- Y6O (R-3): r2SCAN (remark: the magnetic order is undecided) net magnetic moment μ 0.54 μB per atom